Within GGA-PBEsol, AsB in F-43m (under equibiaxial tensile strain in the (110) plane, relaxed along the normal) (remark: not checked against measurements) is found to have a theoretical biaxial strength at the first true-stress peak of 27.5 GPa and a biaxial ε_eng at σ_peak of 16 %.